First-principles data

[SG4] La5BaSb6 [C2/m], K substitutional on La (site 3 of 3), 1 in 15 (remark: doubtful: it includes the strain energy of another functional's geometry): substitutional energy = 3.56 eV
[PBEsol] RhTe6Br3 [R-3c], I substitutional on Br, 1 in 12 (remark: doubtful: it includes the strain energy of another functional's geometry): substitutional energy = 0.29 eV
[r2SCAN+SOC] ZrAgZn2 [Fm-3m], Mg substituting for Zn, 1 in 16: substitutional energy = 0.46 eV
[PBEsol] SnCs2Cl2At2 [I4/mmm], Br substitutional on Cl, 1 in 10: substitutional energy = 0.27 eV
[rev-vdW-DF2] 1T-SiTe2 [P-3m1], Cu substituting for Si, 1 in 9 (remark: doubtful: it includes the strain energy of another functional's geometry): substitutional energy = 0.07 eV
[PET-OMat-S (machine-learned potential)] 1T-niobium(IV) sulfide, Ge substitutional on Nb, 1 in 9 (remark: doubtful: it includes the strain energy of another functional's geometry): substitutional energy = 2.53 eV
[r²SCAN] niobium gallium carbide MAX phase, As substitutional on Ga, 1 in 8 (remark: doubtful): substitutional energy = 0.05 eV
[vdW-DF2] hexagonal yttrium indate [P6_3cm], Pb substitutional on In, 1 in 6: substitutional energy = 2.02 eV
[r²SCAN] K2PdF4 [P4/mmm], Cl substituting for F, 1 in 16: substitutional energy = 1.57 eV
[HSE06] Au3Ag12Cu [P4/mmm], Pd substituting for Au (site 1 of 2), 1 in 6: substitutional energy = -0.23 eV
[PBEsol] GdInO3 [P63cm], N substituting for O (site 4 of 4), 1 in 18 (remark: doubtful): substitutional energy = 5.40 eV
[LDA] Pd2AgSn [P4/mmm], Zn substituting for Pd, 1 in 16 (remark: doubtful: it includes the strain energy of another functional's geometry): substitutional energy = 0.74 eV
[LDA] α-tin(II) oxide [P4/nmm], Mn substitutional on Sn, 1 in 16 (remark: doubtful: it includes the strain energy of another functional's geometry): substitutional energy = 1.25 eV
[r2SCAN+D3(BJ)] Ca2SCl2 [R-3m], Se substitutional on S, 1 in 7: substitutional energy = 0.43 eV
[PBEsol] YK3B2O6 [Pnnm], S substitutional on O (site 2 of 2), 1 in 24: substitutional energy = 3.29 eV
[PBEsol] In5GaSb6 [Pmm2], Pb substituting for In (site 1 of 3), 1 in 20 (remark: doubtful): substitutional energy = 0.73 eV
[r²SCAN] cubic BaZrO3 [Pm-3m], Y substituting for Ba, 1 in 8 (remark: doubtful): substitutional energy = 1.73 eV
[HSE06] Cd2SeTe [P3m1], S substitutional on Te, 1 in 9 (remark: doubtful: it includes the strain energy of another functional's geometry): substitutional energy = -0.38 eV
[optB88-vdW] RhYH6 [R-3m], Ba substitutional on Y, 1 in 4 (remark: doubtful: it includes the strain energy of another functional's geometry): substitutional energy = 2.29 eV
[vdW-DF2] Mo4S7Te [P3m1], Re substitutional on Mo (site 4 of 4), 1 in 12 (remark: doubtful: it includes the strain energy of another functional's geometry): substitutional energy = 1.35 eV
[PBEsol] α-plumbic oxide, Si substitutional on Pb, 1 in 8: substitutional energy = -4.27 eV
[PET-OMAD-S (machine-learned potential)] G-phase Al12Mn, Ga substitutional on Al, 1 in 24: substitutional energy = -0.01 eV
[r²SCAN] CaPt7Bi2P2 [I4/mmm], Ni substituting for Pt (12-fold site), 1 in 14: substitutional energy = 1.17 eV
[r²SCAN] In2Pd9Sb [P4/mmm], Cd substitutional on In, 1 in 8: substitutional energy = 0.81 eV